DFT results

r2SCAN+rVV10 gives Rb₂Ca(SeO₃)₂ in R-3m a shortest Se–O distance of 1.70 Å, a shortest Ca–O distance of 2.33 Å and a shortest Rb–O distance of 3.01 Å.
DFT-HSE06 predicts that CoCrF₆ in P-1 has a calculated minimum direct energy gap of 2.59 eV.
DFT-r2SCAN gives CsRb₂GdF₆ in C2/m an electric field gradient Vzz at Cs of -7.50 ×10²¹ V/m², a cesium electric field gradient (EFG) asymmetry parameter of 0.08, a Cs NQCC (absolute value) of 0.622 MHz, a highest nuclear quadrupole resonance frequency of cesium of 0.133 MHz, an electric field gradient Vzz at Rb of -3.83 ×10²¹ V/m² and a rubidium electric field gradient (EFG) asymmetry parameter of 0.88.
DFT-r2SCAN predicts that Ac₂O(CN₂)₂ in C2/c has an n-type DOS effective mass of 1.8 m_0, an effective conduction band density of states (300 K) of 6.1e+19 cm⁻³, a ΔE to next CB of 0.37 eV, a valence-band hole effective mass of 1.8 m_0, a valence band DOS mass of 3.6 m_0 and a VB effective density of states at 300 K of 1.7e+20 cm⁻³.